DFT results

K2Na4BaSr2O6 (P-3m1) by r2SCAN+rVV10 -> mass per unit volume 3.77 g cm⁻³, cohesive energy E_c 3.91 eV per atom
CuInTiS3 (Cmcm) by DFT-r2SCAN -> magnetization M 0.00 μB/atom
ZnSiO2(OH)2 (C2) by r2SCAN+D4 -> mass per unit volume 3.29 g cm⁻³, energy above the lowest-energy combination of other phases 74 meV per atom
LaInTi2Sb2O12 (P2/c) by G0W0 with the Bethe-Salpeter equation (from r2SCAN) (remark: estimated for the indirect exciton, with the direct one at 4.43 eV) -> calculated E_g^opt (G0W0+BSE) 4.35 eV
Mg3Si4O10(OH)2 (P-1) by DFT-HSE06 -> calculated minimum direct band gap 7.27 eV
Mg3Pt17Ga4 (I4/mmm), (118) surface by DFT-r2SCAN -> γ_surf 1.57 J/m^2
rubidium tetrathiotungstate (100) surface (C2/m), against: water by HSE06, as a correction to r2SCAN+rVV10 -> ionization energy (HSE06) 5.24 eV, depth of the HSE06 conduction band minimum below the vacuum level 2.52 eV
ordered Ga0.5Al15.5Sb19 (01-12) surface (R3) by r2SCAN+rVV10 -> γ_surf 0.81 J/m^2
Cr4AlB4 (Immm) by DFT-r2SCAN -> shear modulus 215 GPa, Young modulus 498 GPa
silicon(IV) sulfide (P21/c) by DD-r2SCANH -> calculated band gap 4.88 eV
titanium(IV) carbonate (P-3) by HSEsol -> calculated band gap 3.96 eV
Sb(SeO3)F3 (P-1) by vdW-DF-cx -> mean atomic volume 15.7 Å^3/atom
Ti3ON3 (I-43m), neutral vacant nitrogen site, N-rich by DFT-r2SCAN -> E_form 2.95 eV
HgScInSnS6 (P2/c) by r2SCAN+rVV10 -> magnetization M 0.00 μB/atom
Th2ZrO6 (P-3m1) by DFT-r2SCAN -> magnetization M 0.00 μB/atom
TlGa3As4 (I-42m) by r2SCAN+rVV10 -> magnetization M 0.00 μB/atom
W3Si (P4/nmm) by DFT-r2SCAN -> magnetization M 0.00 μB/atom
La2OsSe (R-3m) by DFT-HSE06 -> calculated band gap 0.00 eV
Zr3Pt (Pm-3n) by DFT-r2SCAN -> shear modulus 30 GPa, Young modulus 84 GPa
NaBaHfSbO6 (P42/mmc) by DFT-HSE06 -> low-frequency dielectric constant 38.3
VRu3Ir2 (Cmcm) by DFT-r2SCAN -> mean atomic volume 13.6 Å^3/atom
HfTa3PbB4 (Cmcm) by DFT-r2SCAN -> calculated band gap 0.00 eV
Th3Sc3Zr4Pt7Au3Pb7Sn3 (R3m) by r2SCAN+rVV10 -> mean atomic volume 23.7 Å^3/atom
KCdAs (P4/nmm), neutral Cd vacancy, Cd-rich by r2SCAN+rVV10 -> E_form 1.64 eV